First-principles data

According to r²SCAN+rVV10, Na₂SrSe₂ in P3̄m1 has a magnetic moment per atom of 0.0 μ_B/atom.